First-principles data

Pd in dilute solid solution in iridium diboride (Pmmn) was studied in DFT-r2SCAN, where its heat of solution of Pd on Ir's site equals 0.93 eV, its heat of solution of Pd on Ir's site at saturation equals 1.34 eV and its change of volume by one atom of Pd on Ir's site equals 0.6 Å³.